Relaxed structures from a DFT study of these cases:
- C on O's site with added H near the interface of amorphous Al2O3 on β-Ga2O3(-201)
- C on O's site near the interface of amorphous Al2O3 on β-Ga2O3(-201)

They can include metastable forms and reference structures, such as a clean host or a free molecule. Learned potentials proposed many of the starting structures, and made any amorphous part.

A periodic cell (Al48CGa60O161, charge +2), relaxed in r2SCAN:
270
Lattice="10.5862 0 0 0.3246 10.5813 0 0 0 25.3893" pbc="T T T"
Al 0.474 9.922 0.023
Ga 5.979 8.655 0.135
Ga 3.701 6.629 0.218
Ga 9.907 2.237 0.328
Ga 7.84 0.119 0.408
Ga 1.727 4.204 0.449
O 3.408 4.83 0.836
O 5.464 6.913 0.797
O 7.628 9.047 1.035
O 1.015 2.638 1.079
O 0.428 5.474 1.078
O 4.79 9.929 1.112
O 9.611 0.447 1.167
O 3.919 1.892 1.247
O 6.237 3.989 1.17
O 8.41 6.075 1.16
O 6.681 1.405 1.276
O 2.623 7.665 1.273
O 10.497 8.468 1.313
O 1.87 10.409 1.311
O 8.839 3.346 1.411
Ga 6.484 5.841 1.996
Ga 4.367 3.732 2.091
Ga 3.225 9.248 2.149
Ga 2.102 1.573 2.227
Ga 1.059 7.15 2.226
Ga 8.721 7.998 2.179
Ga 5.093 0.765 2.417
Ga 7.299 2.86 2.481
Ga 9.402 4.907 2.481
Ga 10.857 10.088 2.623
O 4.976 5.272 3.134
O 7.158 7.309 3.13
O 2.794 3.175 3.171
O 9.92 6.678 3.248
O 3.346 0.359 3.302
O 5.542 2.487 3.358
O 7.705 4.571 3.39
O 2.092 6.001 3.422
O 4.298 8.157 3.397
O 1.508 8.799 3.387
O 0.655 1.047 3.486
O 9.27 9.436 3.461
O 6.467 10.232 3.533
O 8.339 1.754 3.645
O 10.547 3.904 3.58
Ga 3.807 6.46 3.925
Ga 6.012 8.485 3.932
Ga 10.043 2.236 4.143
Ga 1.689 4.328 4.06
Ga 7.807 0.087 4.164
Ga 3.211 0.497 5.147
Ga 9.794 6.827 5.108
Ga 5.4 2.618 5.202
Ga 7.598 4.692 5.227
Ga 1.405 8.913 5.217
O 0.88 7.24 5.736
O 3.084 9.405 5.744
O 4.914 0.937 5.775
O 9.288 5.173 5.761
O 3.683 6.579 5.846
O 5.882 8.623 5.825
O 7.067 3.036 5.888
O 4.246 3.817 5.936
O 1.514 4.462 5.932
O 6.441 5.914 5.912
O 8.636 8.019 5.878
O 10.811 10.139 5.92
O 7.623 0.285 6.041
O 2.084 1.692 5.955
O 9.896 2.371 5.997
Ga 6.243 10.255 6.797
Ga 4.869 5.38 6.902
Ga 1.922 6.201 6.95
Ga 7.111 7.404 6.901
Ga 4.093 8.294 6.909
Ga 9.288 9.525 6.925
Ga 0.536 1.092 6.964
Ga 8.205 2.013 7.045
Ga 2.689 3.232 6.96
Ga 10.34 4.116 6.989
O 9.357 0.69 7.924
O 5.308 7.128 7.938
O 7.518 9.148 7.88
O 4.766 9.851 7.93
O 0.934 2.859 7.995
O 3.132 4.987 7.977
O 0.406 5.609 8.04
O 2.567 7.734 7.973
O 8.804 3.542 8.077
O 10.331 8.448 8.146
O 1.574 0.029 8.191
O 3.761 2.163 8.165
O 5.915 4.411 8.202
O 8.135 6.404 8.216
O 6.75 1.72 8.623
Ga 3.285 0.468 8.717
Ga 7.621 4.748 8.816
Ga 9.835 6.806 8.809
Ga 1.409 8.931 8.759
Ga 5.274 2.856 8.868
Ga 7.533 9.121 9.732
Ga 9.08 0.737 9.789
Ga 0.691 3.027 9.846
Ga 2.922 5.144 9.835
Ga 5.121 7.3 9.789
C 7.133 1.201 9.938
O 6.254 0.037 10.16
O 9.198 9.559 10.314
O 0.13 1.348 10.387
O 2.394 3.48 10.407
O 4.587 5.672 10.432
O 6.839 7.598 10.398
O 3.076 0.634 10.556
O 1.815 6.376 10.641
O 4.032 8.526 10.605
O 1.286 9.085 10.615
O 5.113 3.011 10.681
O 10.159 4.254 10.668
O 7.444 4.82 10.688
O 9.644 6.94 10.679
Ga 1.301 0.289 11.536
Ga 2.48 7.899 11.631
Ga 6.393 1.736 11.737
Ga 3.485 2.45 11.692
Ga 5.583 4.634 11.707
Ga 0.29 5.799 11.669
Ga 10.103 8.698 11.712
Ga 4.521 10.057 11.727
Ga 7.852 6.7 11.754
Ga 8.674 3.914 11.868
O 4.762 1.139 12.474
O 1.919 1.809 12.578
O 10.709 10.285 12.612
O 7.521 0.493 12.713
O 6.937 3.344 12.747
O 4.074 4.001 12.732
O 6.288 6.102 12.72
O 8.484 8.233 12.684
O 5.692 8.944 12.746
O 2.831 9.636 12.653
O 9.662 2.599 12.755
O 9.075 5.513 12.834
O 0.669 7.54 12.792
O 1.257 4.71 12.864
O 3.442 6.896 12.959
Ga 9.206 0.904 13.27
Ga 0.794 3.011 13.368
Ga 7.324 9.452 13.418
Ga 2.918 5.206 13.492
Ga 5.138 7.344 13.479
Al 2.731 9.778 14.417
Al 6.841 3.426 14.566
Al 0.521 7.685 14.611
Al 9.104 5.588 14.663
O 4.393 10.094 14.894
O 6.306 1.789 15.001
O 8.52 3.95 15.044
O 1.256 0.294 15.141
O 9.075 0.98 15.095
O 10.745 6.029 15.139
O 0.696 2.958 15.184
O 5.625 4.566 15.234
O 2.097 8.302 15.181
Al 4.713 1.095 15.344
O 2.834 5.09 15.293
O 7.958 6.76 15.345
O 5.304 7.414 15.333
O 7.194 9.616 15.263
O 9.93 8.808 15.374
O 3.467 2.322 15.546
Al 6.394 6.097 15.929
Al 7.472 0.777 16.016
Al 1.735 1.745 16.115
Al 10.546 10.399 16.082
Al 9.644 2.851 16.197
Al 4.013 3.959 16.155
Al 5.437 9.073 16.218
Al 8.406 8.387 16.448
Al 1.358 5.237 16.485
O 5.248 0.334 16.924
O 10.605 1.451 17.03
O 7.979 2.358 16.976
Al 2.227 8.403 17.004
O 10.499 4.231 17.191
O 8.643 10.277 17.221
O 3.843 9.069 17.312
O 6.906 5.32 17.415
O 1.436 6.854 17.357
O 6.694 8.269 17.389
O 2.682 4.295 17.492
O 0.893 9.527 17.48
O 2.368 1.06 17.67
O 5.122 3.515 17.689
O 9.255 7.26 17.717
Al 3.824 0.157 18.036
Al 6.993 3.421 18.091
Al 8.2 5.977 18.387
Al 0.667 0.511 18.452
Al 0.28 7.436 18.701
Al 7.95 0.561 18.834
Al 3.86 4.141 18.763
Al 10.238 4.119 18.932
O 8.474 4.276 18.966
O 6.731 1.885 19.163
Al 6.669 8.35 19.175
O 9.551 0.841 19.481
O 10.68 5.772 19.566
O 2.132 7.896 19.642
O 4.398 0.449 19.699
O 4.246 5.584 19.677
O 4.958 8.382 19.746
O 0.552 2.913 19.846
O 7.506 6.854 19.758
O 7.705 9.676 19.755
O 1.298 0.126 20.013
O 3.554 2.946 20.021
O 10.318 8.579 19.966
Al 3.653 7.191 20.128
Al 5.285 2.055 20.272
Al 2.006 3.081 20.826
Al 0.047 1.273 20.936
Al 1.297 9.085 20.853
Al 4.422 9.733 20.85
O 5.877 3.711 20.962
Al 9.079 9.429 21.004
Al 5.065 5.287 21.346
Al 0.361 5.815 21.312
Al 8.003 6.439 21.42
O 1.709 4.668 21.674
O 9.275 5.203 21.843
O 4.12 6.854 21.818
O 2.943 9.403 21.825
O 10.573 10.247 21.876
O 5.447 1.464 21.975
O 1.6 1.838 21.967
O 0.917 7.319 22.023
O 8.666 7.958 22.008
O 6.432 6.211 22.105
O 5.586 9.303 22.104
O 9.503 2.178 22.187
O 8.17 10.539 22.282
Al 6.194 0.058 22.758
Al 5.647 3.122 22.761
O 4.323 4.381 22.756
Al 5.503 7.624 22.844
Al 8.924 3.702 22.887
Al 9.267 0.634 23.209
Al 2.689 4.749 23.176
O 7.232 3.688 23.494
Al 3.125 9.39 23.605
Al 1.772 1.708 23.694
Al 1.008 7.343 23.755
Al 8.644 8.211 23.767
O 6.928 7.923 24.025
O 3.084 0.519 24.122
O 2.099 3.394 24.157
O 2.236 6.116 24.227
O 4.298 8.147 24.217
O 0.255 1.005 24.338
O 9.901 6.984 24.277
O 1.537 8.932 24.278
O 5.307 2.405 24.411
O 9.792 4.076 24.411
O 9.427 9.695 24.391
O 6.245 10.484 24.516
O 8.279 1.64 24.662
Al 4.527 0.963 25.148
Al 6.856 2.866 25.144
Al 9.614 5.584 25.308

A periodic cell (Al48CGa60O161, charge -1, net moment 1 μB), relaxed in r2SCAN:
270
Lattice="10.5862 0 0 0.3246 10.5813 0 0 0 25.3893" pbc="T T T"
Al 0.46 9.931 0.028
Ga 5.968 8.677 0.124
Ga 3.68 6.65 0.219
Ga 9.876 2.249 0.348
Ga 7.827 0.141 0.417
Ga 1.692 4.229 0.45
O 3.382 4.847 0.818
O 5.451 6.932 0.777
O 7.609 9.068 1.024
O 0.985 2.661 1.078
O 0.403 5.512 1.066
O 4.764 9.947 1.098
O 9.592 0.462 1.172
O 3.881 1.904 1.239
O 6.203 4.015 1.163
O 8.39 6.128 1.159
O 6.651 1.43 1.26
O 2.609 7.688 1.274
O 10.491 8.485 1.3
O 1.85 10.422 1.306
O 8.804 3.385 1.397
Ga 6.455 5.876 2.026
Ga 4.342 3.754 2.093
Ga 2.078 1.592 2.23
Ga 1.043 7.179 2.245
Ga 8.693 8.017 2.182
Ga 3.213 9.266 2.169
Ga 5.067 0.784 2.425
Ga 7.269 2.892 2.489
Ga 9.379 4.942 2.482
Ga 10.845 10.103 2.629
O 4.939 5.302 3.127
O 7.122 7.353 3.146
O 2.762 3.205 3.154
O 3.315 0.373 3.294
O 5.504 2.516 3.335
O 9.899 6.71 3.253
O 7.667 4.631 3.359
O 2.083 6.016 3.413
O 4.297 8.169 3.403
O 1.497 8.821 3.395
O 9.258 9.439 3.438
O 0.63 1.072 3.473
O 10.532 3.915 3.547
O 6.462 10.237 3.492
O 8.337 1.748 3.576
Ga 3.788 6.485 3.969
Ga 5.99 8.522 4.022
Ga 10.013 2.257 4.148
Ga 1.663 4.349 4.076
Ga 7.796 0.091 4.152
Ga 9.761 6.876 5.135
Ga 3.194 0.51 5.161
Ga 5.381 2.637 5.207
Ga 7.566 4.759 5.221
Ga 1.396 8.935 5.245
O 4.902 0.938 5.693
O 7.088 3.062 5.727
O 9.281 5.193 5.701
O 0.87 7.253 5.714
O 3.087 9.406 5.725
O 2.062 1.712 5.947
O 4.225 3.834 5.938
O 1.502 4.478 5.931
O 6.411 5.956 5.941
O 3.674 6.592 5.865
O 8.608 8.05 5.929
O 5.867 8.694 5.894
O 10.8 10.154 5.929
O 7.684 0.247 5.981
O 9.878 2.388 5.983
Ga 4.105 8.341 6.95
Ga 0.507 1.117 6.973
Ga 8.113 2.015 7.019
Ga 2.68 3.241 6.987
Ga 10.295 4.136 6.986
Ga 4.86 5.371 6.957
Ga 1.904 6.222 6.965
Ga 7.061 7.482 6.97
Ga 9.247 9.58 6.973
Ga 6.258 10.472 6.972
O 9.353 0.733 7.942
O 2.532 7.77 7.948
O 6.53 1.448 7.969
O 0.916 2.89 7.986
O 8.723 3.584 7.976
O 3.111 5.012 7.991
O 0.351 5.657 7.989
O 5.284 7.114 7.98
O 7.466 9.223 7.979
O 4.714 9.884 7.963
O 1.566 0.032 8.171
O 3.731 2.172 8.192
O 5.903 4.308 8.204
O 8.099 6.409 8.2
O 10.297 8.493 8.173
Ga 3.243 0.495 8.771
Ga 5.406 2.64 8.811
Ga 7.581 4.754 8.83
Ga 9.784 6.841 8.803
Ga 1.387 8.951 8.776
Ga 9.205 0.892 9.821
Ga 0.765 3.027 9.86
Ga 2.98 5.137 9.872
Ga 5.179 7.243 9.859
Ga 7.362 9.369 9.854
O 0.368 1.303 10.352
O 2.469 3.461 10.401
O 4.666 5.584 10.449
O 6.863 7.694 10.42
O 9.085 9.737 10.359
O 3.115 0.624 10.623
C 8.007 2.132 10.572
O 10.25 4.281 10.612
O 3.995 8.423 10.616
O 1.263 9.078 10.629
O 6.13 10.516 10.578
O 5.198 2.804 10.651
O 7.439 4.982 10.674
O 1.83 6.337 10.662
O 9.675 6.989 10.659
Ga 1.35 0.279 11.623
Ga 6.47 1.498 11.571
Ga 8.657 3.649 11.603
Ga 4.627 9.97 11.621
Ga 3.522 2.419 11.659
Ga 5.693 4.532 11.75
Ga 0.256 5.764 11.684
Ga 7.877 6.633 11.713
Ga 2.45 7.865 11.656
Ga 10.079 8.733 11.658
O 1.986 1.805 12.65
O 10.695 10.291 12.625
O 4.735 1.171 12.699
O 4.097 3.965 12.689
O 6.305 6.101 12.725
O 8.525 8.169 12.672
O 2.869 9.611 12.669
O 6.873 3.392 12.798
O 9.117 5.422 12.773
O 0.682 7.54 12.783
O 7.491 0.438 12.87
O 9.713 2.603 12.871
O 1.284 4.689 12.874
O 5.661 8.923 12.856
O 3.439 6.859 12.97
Ga 9.194 0.917 13.326
Ga 0.823 3.002 13.398
Ga 7.358 9.342 13.416
Ga 2.95 5.161 13.469
Ga 5.138 7.284 13.48
Al 2.79 9.743 14.433
Al 4.672 1.226 14.496
Al 6.865 3.405 14.553
Al 9.127 5.491 14.588
Al 0.556 7.643 14.589
O 6.287 1.774 15.027
O 4.443 10.173 14.954
O 8.531 3.881 15.117
O 10.762 5.981 15.125
O 1.293 0.251 15.154
O 9.08 0.99 15.185
O 0.747 2.93 15.237
O 5.644 4.55 15.247
O 2.159 8.244 15.156
O 2.868 5.062 15.283
O 8.005 6.678 15.327
O 5.316 7.386 15.331
O 7.257 9.485 15.266
O 3.527 2.317 15.358
O 9.985 8.757 15.396
Al 6.421 6.087 15.939
Al 1.863 1.723 16.008
Al 7.312 0.671 16.101
Al 4.056 3.907 16.103
Al 9.638 2.732 16.212
Al 5.559 9.063 16.166
Al 10.496 10.361 16.162
Al 1.349 5.156 16.443
Al 8.457 8.296 16.418
Al 2.338 8.312 16.955
O 5.651 0.121 17.083
O 0.102 1.374 17.13
O 7.977 2.233 17.106
O 10.473 4.179 17.195
O 8.725 10.194 17.23
O 6.744 8.07 17.341
O 3.942 9.053 17.266
O 2.64 4.172 17.443
O 6.919 5.249 17.411
O 1.506 6.785 17.351
O 1.034 9.452 17.457
O 2.603 1.041 17.552
O 5.087 3.505 17.682
O 9.308 7.194 17.707
Al 4.091 0.145 17.917
Al 6.966 3.404 18.099
Al 1.074 0.424 18.281
Al 8.205 5.946 18.364
Al 3.804 4.111 18.729
Al 0.324 7.428 18.682
Al 7.793 0.557 18.793
Al 10.212 4.107 18.922
O 8.459 4.259 18.998
Al 6.627 8.278 19.108
O 6.617 1.919 19.187
O 10.703 5.749 19.56
O 2.101 7.907 19.638
O 4.358 0.445 19.672
O 4.171 5.558 19.668
O 7.48 6.813 19.724
O 4.923 8.339 19.716
O 7.542 9.644 19.698
O 9.138 0.693 19.883
O 0.457 2.877 19.869
O 10.296 8.587 19.923
O 1.163 0.175 19.955
O 3.482 2.941 20.016
Al 3.607 7.175 20.113
Al 5.207 2.064 20.286
Al 1.932 3.067 20.827
Al 1.226 9.106 20.849
Al 4.407 9.711 20.797
Al 10.52 1.276 20.896
Al 9.047 9.613 20.854
O 5.81 3.719 20.984
Al 5.026 5.297 21.345
Al 0.324 5.822 21.305
Al 7.985 6.498 21.393
O 1.661 4.659 21.678
O 9.237 5.24 21.84
O 4.086 6.862 21.803
O 2.91 9.429 21.773
O 8.639 8.036 21.925
O 10.595 10.243 21.917
O 5.386 1.474 21.985
O 1.57 1.821 21.961
O 0.899 7.324 22.007
O 6.407 6.238 22.078
O 5.541 9.316 22.085
O 9.491 2.211 22.236
O 8.139 10.556 22.314
Al 6.156 0.068 22.747
Al 5.606 3.135 22.773
O 4.289 4.412 22.779
Al 5.481 7.641 22.826
Al 8.889 3.736 22.897
Al 9.258 0.644 23.212
Al 2.645 4.755 23.177
O 7.193 3.702 23.5
Al 3.102 9.407 23.562
Al 1.737 1.714 23.684
Al 0.976 7.366 23.739
Al 8.624 8.284 23.675
O 6.915 7.958 23.992
O 3.056 0.527 24.107
O 2.061 3.401 24.156
O 2.193 6.131 24.217
O 9.863 7.034 24.241
O 4.267 8.156 24.189
O 1.523 8.949 24.261
O 0.235 1.021 24.357
O 5.273 2.415 24.417
O 9.757 4.142 24.405
O 9.412 9.722 24.397
O 6.201 10.494 24.502
O 8.259 1.664 24.675
Al 4.493 0.965 25.152
Al 6.824 2.876 25.158
Al 9.585 5.649 25.299

A periodic cell (Al48CGa60O161, charge +2), relaxed in r2SCAN:
270
Lattice="10.5862 0 0 0.3246 10.5813 0 0 0 25.3893" pbc="T T T"
Al 0.469 9.94 0.016
Ga 5.978 8.676 0.115
Ga 3.688 6.652 0.19
Ga 9.895 2.26 0.333
Ga 7.842 0.133 0.417
Ga 1.704 4.234 0.427
O 3.39 4.852 0.829
O 5.455 6.935 0.787
O 1.001 2.675 1.097
O 0.406 5.513 1.075
O 7.602 9.075 1.062
O 4.779 9.938 1.117
O 9.605 0.465 1.189
O 3.902 1.904 1.244
O 6.231 4.001 1.162
O 8.395 6.108 1.163
O 6.668 1.407 1.297
O 2.622 7.675 1.275
O 10.492 8.486 1.317
O 1.868 10.423 1.309
O 8.852 3.357 1.453
Ga 6.473 5.863 1.984
Ga 4.354 3.751 2.076
Ga 3.225 9.262 2.138
Ga 2.105 1.591 2.212
Ga 1.053 7.165 2.217
Ga 8.712 8.012 2.168
Ga 5.097 0.774 2.405
Ga 7.291 2.878 2.475
Ga 9.399 4.936 2.472
Ga 10.86 10.097 2.618
O 4.968 5.29 3.128
O 7.155 7.32 3.144
O 2.797 3.191 3.179
O 3.353 0.376 3.303
O 9.906 6.708 3.257
O 5.536 2.506 3.357
O 7.694 4.596 3.385
O 2.083 6.029 3.432
O 4.293 8.178 3.409
O 1.511 8.816 3.389
O 0.668 1.056 3.485
O 9.276 9.439 3.481
O 10.547 3.944 3.583
O 6.459 10.251 3.564
O 8.331 1.775 3.663
Ga 3.801 6.481 3.919
Ga 6.01 8.497 3.93
Ga 10.052 2.261 4.08
Ga 1.691 4.35 4.052
Ga 7.813 0.098 4.156
Ga 3.23 0.506 5.14
Ga 9.769 6.884 5.114
Ga 5.405 2.638 5.193
Ga 7.596 4.735 5.214
Ga 1.411 8.934 5.214
O 4.927 0.959 5.787
O 9.286 5.216 5.755
O 0.859 7.276 5.753
O 5.883 8.625 5.84
O 3.09 9.423 5.754
O 9.957 2.396 5.949
O 7.076 3.065 5.875
O 4.254 3.829 5.947
O 1.524 4.488 5.933
O 6.443 5.934 5.94
O 3.678 6.595 5.853
O 10.822 10.151 5.943
O 7.636 0.319 6.049
O 2.12 1.709 5.963
O 8.62 8.061 5.956
Ga 6.233 10.251 6.769
Ga 0.585 1.099 6.946
Ga 8.311 2.05 6.901
Ga 4.867 5.393 6.905
Ga 1.921 6.224 6.941
Ga 4.084 8.309 6.931
Ga 2.702 3.25 6.965
Ga 10.365 4.163 6.967
Ga 7.089 7.431 6.954
Ga 9.284 9.565 6.974
O 9.387 0.736 7.902
O 4.765 9.871 7.944
O 0.952 2.886 7.988
O 8.818 3.565 8.009
O 3.136 4.999 7.988
O 0.399 5.652 8.037
O 5.3 7.128 7.956
O 2.556 7.746 7.975
O 7.462 9.277 7.977
O 1.6 0.043 8.208
O 3.799 2.155 8.174
O 5.93 4.383 8.197
O 8.127 6.424 8.225
O 10.311 8.516 8.215
Ga 3.301 0.474 8.776
Ga 7.642 4.755 8.792
Ga 9.822 6.849 8.811
Ga 1.424 8.947 8.78
O 6.911 1.889 8.863
Ga 5.213 2.921 8.956
Ga 9.263 0.791 9.766
Ga 0.726 3.065 9.844
Ga 2.919 5.181 9.85
Ga 5.128 7.25 9.824
Ga 7.316 9.337 9.856
C 7.519 1.722 9.981
O 0.286 1.353 10.379
O 2.432 3.492 10.393
O 4.628 5.585 10.42
O 6.836 7.65 10.385
O 9.043 9.724 10.373
O 3.103 0.652 10.622
O 1.786 6.379 10.645
O 3.968 8.446 10.588
O 1.241 9.103 10.631
O 6.118 10.534 10.577
O 10.151 4.251 10.659
O 7.449 4.797 10.661
O 9.634 6.981 10.674
O 5.127 2.884 10.762
Ga 1.331 0.28 11.616
Ga 4.594 9.979 11.631
Ga 6.361 1.563 11.697
Ga 3.441 2.464 11.717
Ga 0.258 5.808 11.685
Ga 7.845 6.705 11.719
Ga 2.436 7.894 11.671
Ga 10.067 8.738 11.686
Ga 5.61 4.572 11.768
Ga 8.648 3.887 11.875
O 1.915 1.821 12.628
O 10.676 10.305 12.61
O 4.693 1.196 12.721
O 9.647 2.559 12.726
O 6.925 3.322 12.744
O 4.058 3.995 12.738
O 6.293 6.097 12.684
O 8.487 8.217 12.664
O 2.852 9.624 12.666
O 7.5 0.466 12.764
O 9.077 5.496 12.817
O 0.66 7.551 12.791
O 5.658 8.915 12.812
O 1.244 4.693 12.85
O 3.435 6.859 12.939
Ga 9.18 0.893 13.359
Ga 0.749 3.012 13.379
Ga 7.323 9.393 13.427
Ga 2.894 5.193 13.507
Ga 5.124 7.293 13.489
Al 2.762 9.753 14.448
Al 4.63 1.23 14.543
Al 6.863 3.404 14.58
Al 0.54 7.674 14.624
Al 9.114 5.548 14.664
O 4.422 10.166 14.924
O 6.268 1.774 14.971
O 8.541 3.903 15.034
O 1.262 0.274 15.13
O 10.758 6.005 15.125
O 9.051 0.999 15.175
O 0.678 2.922 15.191
O 5.644 4.566 15.217
O 2.144 8.257 15.168
O 2.842 5.087 15.302
O 7.973 6.721 15.329
O 5.297 7.4 15.32
O 7.229 9.528 15.254
O 3.484 2.339 15.351
O 9.952 8.784 15.397
Al 1.814 1.739 16.011
Al 6.399 6.113 15.96
Al 7.262 0.709 16.133
Al 4.032 3.918 16.117
Al 9.613 2.762 16.214
Al 5.526 9.085 16.177
Al 10.472 10.381 16.178
Al 8.432 8.323 16.448
Al 1.341 5.191 16.483
O 5.6 0.169 17.041
O 7.928 2.318 17.006
Al 2.315 8.341 16.989
O 0.076 1.406 17.116
O 10.457 4.197 17.18
O 8.684 10.236 17.242
O 6.715 8.101 17.338
O 3.924 9.081 17.261
O 2.623 4.186 17.449
O 6.92 5.262 17.403
O 1.475 6.812 17.351
O 1.011 9.496 17.445
O 2.572 1.064 17.545
O 5.073 3.526 17.662
O 9.286 7.206 17.706
Al 4.06 0.172 17.925
Al 6.955 3.415 18.096
Al 1.045 0.46 18.295
Al 8.206 5.94 18.378
Al 3.796 4.118 18.737
Al 0.305 7.421 18.703
Al 7.772 0.516 18.854
Al 10.204 4.096 18.921
O 8.451 4.245 18.985
Al 6.604 8.26 19.125
O 6.617 1.906 19.153
O 10.681 5.743 19.555
O 2.09 7.909 19.616
O 4.358 0.445 19.669
O 4.164 5.564 19.666
O 7.467 6.799 19.729
O 4.904 8.337 19.718
O 7.527 9.617 19.724
O 0.457 2.86 19.849
O 9.134 0.678 19.899
O 10.288 8.584 19.928
O 1.157 0.171 19.958
O 3.482 2.932 20.004
Al 3.59 7.174 20.125
Al 5.209 2.061 20.279
Al 1.932 3.056 20.816
Al 1.225 9.103 20.849
Al 4.402 9.712 20.799
Al 10.521 1.266 20.91
Al 9.05 9.589 20.88
O 5.813 3.715 20.961
Al 5.026 5.294 21.337
Al 0.321 5.813 21.304
Al 7.981 6.483 21.401
O 1.658 4.648 21.664
O 9.239 5.229 21.846
O 4.078 6.854 21.81
O 2.905 9.42 21.769
O 8.644 8.019 21.929
O 10.596 10.23 21.93
O 5.4 1.468 21.977
O 1.564 1.814 21.954
O 0.905 7.314 21.999
O 6.402 6.23 22.083
O 5.529 9.312 22.095
O 9.492 2.199 22.243
O 8.141 10.533 22.331
Al 6.155 0.06 22.749
Al 5.609 3.131 22.755
O 4.291 4.399 22.765
Al 5.479 7.632 22.825
Al 8.893 3.728 22.895
Al 9.259 0.637 23.213
Al 2.648 4.75 23.158
O 7.195 3.697 23.487
Al 3.104 9.399 23.555
Al 1.741 1.71 23.673
Al 0.982 7.361 23.73
Al 8.628 8.284 23.673
O 6.92 7.956 23.997
O 3.056 0.521 24.106
O 2.065 3.397 24.148
O 2.191 6.115 24.221
O 9.869 7.034 24.246
O 4.268 8.145 24.198
O 1.527 8.942 24.266
O 0.24 1.023 24.366
O 5.276 2.415 24.411
O 9.751 4.119 24.426
O 9.41 9.722 24.417
O 6.204 10.493 24.513
O 8.259 1.67 24.696
Al 4.492 0.969 25.134
Al 6.828 2.877 25.126
Al 9.592 5.646 25.29
